{"formula": "Li₄AgCl₅", "sg": "#166", "xc": "PBE", "formation energy [eV/atom]": -1.55}
{"formula": "CrPSe₄", "case": "two-dimensional (2D) nanosheet, biaxial in-plane strain ε = -1.2%", "xc": "PET-OMat-S (machine-learned potential)", "energy relative to the unstrained cell [meV/atom]": 1.954, "mean in-plane stress, positive in tension [N/m]": -0.716}
{"formula": "hcp Ru", "sg": "P63/mmc", "case": "+0.75% biaxial strain in the (0001) plane", "xc": "EAM (force field)", "lowest optical phonon at the zone centre (negative if imaginary) [cm⁻¹]": 174.7}
{"formula": "Pb₂ZrTiO₆ (PZT 50/50)", "sg": "#160", "case": "(0001) in-plane biaxial strain of -0.8%", "xc": "PBEsol", "volume [Å³/atom]": 13.2}